Computed values

Calculations on an ordered monolayer of the amine C12H27N (R-NH2 → RNH2*, R = dodecyl) on (111) face of bare platinum (surface density 4.28 molecules per nm², 2 in each cell) with rev-vdW-DF2 (remark: this kind of calculation missed its lab check; such changes were mostly too negative) yield a work function shift relative to the uncoated surface of -3.43 eV.
With r2SCAN-D4//ωB97X-D3(BJ), we obtain for gas-phase protolytic ligand exchange between In(CH₃)₃ and CH₃CH(CH₃)OH forming In(CH₃CH(CH₃)O)(CH₃)₂ and CH₄ (remark: the same calculation in ωB97M-V missed its lab check on activation energies) a ΔH‡ (298 K, singlet path, vs. separated reactants) of 9.6 kJ mol⁻¹.
Calculations on HF₂⁻ attack on a NbO(OH)₂-ONbO(OH)₂ cluster representing Nb₂O₅ with Nb–O bond rupture in aqueous medium (3 additional explicit H₂O, etchant at 1 mol L⁻¹, path starting with binding of the new group at the metal center) with ωB97M-V/SMD//B3LYP-D4 (remark: this method missed its lab check; in ωB97M-V/SMD it lies below a neighboring minimum, so is no barrier from that side; includes the metal's uptake of water; the metal may hold too few waters; forms with a further bridge, which can be much lower, were left out) yield a free energy of TS1 (Nb–F formation with H transfer) relative to the isolated reactants at 25 °C of -29.5 kJ mol⁻¹.
With GGA-PBEsol, we obtain for Mn substituting for Al at the coincidence interface of Al3Sc(111) with Si-terminated 3C-SiC(111) (one solute atom per 1.16 nm², matched at 4:13 surface cells, rotated by 13.9°, SiC strained by 4.1% and 4.1%) (remark: the same calculation in r2SCAN missed its lab check; an idealized interface, with no sites tried inside the SiC; the conductor would break within itself first) a Rice-Wang embrittlement energy per solute atom, signed negative for embrittlers and positive for cohesion enhancers, solute ending up on the Al₃Sc fracture surface of 0.63 eV.
With TASK on r2SCAN geometries, we obtain for the F-43m phase of GaSb with Se-for-Sb substitution at 6.25% of the Sb positions (doping level 1.1×10²¹ cm⁻³) (periodically arranged neutral impurities, cell dimensions from r2SCAN+rVV10 for the undoped crystal, no spin-orbit interaction) (remark: not checked against measurements; the sampled k-points may miss some valleys) a Fermi energy above the conduction band edge for jellium doping of the pure host to the same electron density of 0.682 eV.
With PBEsol on r2SCAN geometries, we obtain for dissolved Au in B₂Ti (P6/mmm) (rich limits from the elemental reference phases or the onset of spontaneous vacancy formation, neglecting secondary compound phases) (remark: the same calculation in r2SCAN missed its lab check; may not be converged with the cell's size; this route is in doubt) a Q (V_Ti mechanism, equilibrium, Ti-rich, from the most stable site) of 12.82 eV and an equilibrium Ea for Ti-vacancy-assisted diffusion from the ground-state site, B-rich of 7.08 eV.
Calculations on an ordered monolayer of the thiol C10H5F17S (R-SH → RS* + H*, R = 1H,1H,2H,2H-perfluorodecyl, H* on a surface anion) on pristine (11̄02) face of the α polymorph of Al₂O₃ (surface density 2.74 molecules per nm², 2 in each cell) with BEEF-vdW on rev-vdW-DF2 geometries (remark: not checked against measurements) yield an energy of reaction per attached molecule starting from the unfunctionalised substrate and the gas (negative if downhill) of -1.94 eV.
Calculations on a Si atom (in C4H12NSi; bonded to 2 H and N, and to O of the surface) of the adsorbed product of the step O-H* + SiH2(NEt2)2 → O-SiH2(NEt2)* + HNEt2 on hydroxylated anatase TiO₂(001) at a terminal OH coverage of 4.7 nm⁻² (surface coverage 0.78 nm⁻²) with HSE06 ΔSCF on r2SCAN+rVV10 geometries (remark: not checked against measurements; the real surface's full reconstruction is left out; the product may have lower forms) yield a Si 2p3/2 core-level binding-energy shift relative to Si bonded to 2 H and 2 N in gaseous SiH2(NEt2)2 of 0.21 eV.
Calculations on the ZrN(100)-supported Mg_5 cluster (bare support) (without surface reaction) with RPBE (remark: the same calculation in r2SCAN+rVV10 missed its lab check; a larger cell may hold a lower, longer shape; the program warned about an electronic state) yield an E_upright/heaped − E_flat of 0.51 eV.
With r²SCAN, we obtain for a Zn atom (bonded to 4 O; 3.98 Å from the defect) at interstitial H (charge -1; as H on metal; nearest metals Zn at 1.7 Å, Zn at 1.8 Å, Zn at 2.4 Å, Zn at 3.0 Å and Zn at 3.3 Å) in amorphous In-Zn-O with In:Zn = 1:3 (remark: such values missed their lab check; a learned potential made the glass; it may ionize in a larger cell; usually not the lowest form at this charge) a ⁶⁷Zn quadrupole coupling constant (C_Q) of -24.9 MHz and an asymmetry ηQ of the quadrupole coupling tensor of 0.67.
With r2SCAN molecular dynamics, we obtain for the recoil ejection of Hf from the surface of monoclinic HfO₂(1̄11) with oxygen replaced by sulfur at 0.8 per nm², starting from the clean surface (kick along the outward normal to the Hf atom, which has 5 Hf-O and 1 Hf-S bonds to the surface and lies 1.13 Å below the highest atom, 1.31 nm² cell at 0 K, one trajectory after a recoil of 17.93 eV, the departing fragment being the kicked atoms with any ligands that hung on them, less any that have broken away) a M_frag (atomic spheres) at 13.46 fs of 0.00 μB, a M_frag (atomic spheres) at 24.7 fs of 0.00 μB, a M_frag (atomic spheres) at 39.48 fs of 0.00 μB, a M_frag (atomic spheres) at 53.08 fs of 0.00 μB, a M_frag (atomic spheres) at 70.91 fs of 0.00 μB and a M_frag (atomic spheres) at 94.83 fs of 0.00 μB.
With r2SCAN ΔSCF on r2SCAN+rVV10 geometries, we obtain for a surface O atom (bonded to H and 2 Ga; level with the adsorbate-free surface's top heavy atom) beside reacted HF (split into F (on Ga) and H (on O)) on clean β-Ga₂O₃(010) slab (surface coverage 0.73 nm⁻²) (remark: its lab check passed, but had no case like this; the surface is metastable, as it has a lower form; other products may be lower) an O 1s BE (vs. E_vac of the adsorbate-free surface, one-point calibration to experiment) of 538.69 eV, an O 1s binding energy shift relative to the substrate peak of 2.35 eV, an O 1s CLS in the initial-state approximation, relative to the substrate peak of 1.46 eV and a final-state contribution to the O 1s core-level shift relative to the substrate peak of 0.89 eV.
With TASK on r2SCAN geometries, we obtain for AlSb (F-43m) with S on 6.25% of the Sb sites (1.1×10²¹ cm⁻³) (periodic array of neutral dopants, at the undoped r2SCAN+rVV10 lattice, no spin-orbit coupling) (remark: not checked against measurements; dopant states pin the Fermi level, so the carrier count is an estimate) a doping-induced shift of the lowest majority-spin CBM sublevel of -0.290 eV, a spectral weight carried by the lowest component of the split majority-spin conduction band edge of 51 %, a doping-induced shift of the second-lowest sublevel of the split conduction band edge (majority spin) of -0.052 eV and a spectral weight of the second-lowest component of the split conduction band edge, spin majority of 36 %.
Calculations on the surface reaction Co(CO)₃(NO)(a) → Co(CO)₂(NO)(a) + CO(a) on Si-terminated CoSi₂(111) with H preadsorbed at 8.1 atoms nm⁻² (surface cell area 1.12 nm²) with RPBE//rev-vdW-DF2 (remark: counts from the reactant's rearranged layer; the top may be too high, as its layer is in a higher form than the reactant's; any barrier to entering the layer is left out) yield an Ea,app (from the gas-phase reactant) of 1.41 eV.
Calculations on Se on O's site in bixbyite In2O3 (Ia-3) (net spin 0 μB at charge +2 and 1 μB at charge +1) with DD-r2SCAN (remark: one charge is never the lowest (negative U); such values missed their lab check) yield a lattice relaxation energy in charge state +2, starting from the relaxed structure of charge state +1 of 1.95 eV, a SHR in charge state +2, from the geometry of charge state +1 of 53, an energy of the effective phonon mode at charge +2, 1D configuration coordinate for the +2/+1 transition of 35 meV and an energy of the effective phonon mode at charge +1, 1D configuration coordinate for the +2/+1 transition of 22 meV.
Calculations on an O atom (neighbours Zn at 1.92 Å (which has 4 O), In at 2.03 Å (5 O), In at 2.07 Å (6 O)) in amorphous In-Ga-Zn oxide (In:Ga:Zn = 5:1:3) (defect-free, quenched sample 6, rearranged to a lower form, 1 eV broadening, energy scale calibrated to ZnO's measured peak) with r2SCAN with half a core hole (remark: such values missed their lab check; a learned potential made the glass) yield an O K-edge absorption onset at a cross section of 0.25 Mb of 531.23 eV, a centroid energy of the O K-edge absorption spectrum between 528 and 548 eV of 538.77 eV, an O K-edge XAS peak position (1st of 4 peaks) of 533.8 eV, an E_peak (O K-edge XAS, 2nd of 4 peaks) of 538.7 eV, a position of the 3rd of 4 oxygen K-edge X-ray absorption peaks of 541.4 eV and a position of the 4th of 4 absorption peaks at the O K edge of 545.8 eV.